DFT results

- W5RhIr4 [P4/mmm]: r2SCAN meta-GGA volume 14.8 Å³ per atom